Calculated properties

Compound; Space group; Case; Theory; Remark; ⁹¹Zr anisotropic hyperfine coupling constant b (A∥ = a + 2b) [MHz]
monoclinic ZrO2; P21/c; substitutional La impurity at the Zr site (LaZr), charge 0, spin 1/2, about C1 symmetry, nucleus: Zr with 7 O at 2.03 to 2.47 Å, 2.05 Å from the atom with the most spin; DD-PBE0 on HSE06 geometries; "a lower, rearranged state exists; the isotropic part lacks core polarization"; 0.80
zircon-type ZrSiO4; -; missing Si atom (VSi), charge -3, spin 1/2, about Cs symmetry, nucleus: Zr with 8 O at 1.91 to 2.37 Å, 4.52 Å from the atom with the most spin; HSE06; "this charge is never the stable one; the isotropic part lacks core polarization"; -0.56
sapphire (Al2O3); -; substitutional Zr impurity at the Al site (ZrAl), charge 0, spin 1/2, about C1 symmetry, nucleus: Zr with 6 O at 1.99 to 2.19 Å, part of the defect and with the most spin; DD-PBE0 on HSE06 geometries; "hardly checked against measurements for such a metal; the orbital term is left out, and may be large; the isotropic part lacks core polarization"; 27.5
HfZrO4; Pc; missing Hf atom (VHf), polar orthorhombic phase, Hf and Zr in alternate (001) planes, charge -3, spin 1/2, about C1 symmetry, nucleus: Zr with 7 O at 2.00 to 2.31 Å, 2.14 Å from the atom with the most spin; HSE06; "this charge is never the stable one; the isotropic part lacks core polarization"; -0.93
diamond cubic Si; Fd-3m; Zr interstitial defect (Zr_i), charge 0, spin 1, about C3v symmetry, nucleus: Zr with 10 Si at 2.48 to 2.83 Å, part of the defect and with the most spin; PBEsol on HSE06 geometries; "hardly checked against measurements for such a metal; the ground state is unsure; not fully relaxed; the orbital term is left out, and may be large; the isotropic part lacks core polarization"; 2.24
alpha-quartz SiO2; -; pair made of a substitutional Zr impurity at the Si site and a H interstitial defect (Zr_Si–H_i), charge 0, spin 1/2, about C1 symmetry, nucleus: Zr with 4 O at 1.93 to 2.19 Å, part of the defect and with the most spin; r2SCAN on HSE06 geometries; "hardly checked against measurements for such a metal; this charge is never the stable one; the orbital term is left out, and may be large; the isotropic part lacks core polarization; in a test radical the isotropic part was over 25% off the all-electron value"; -10.8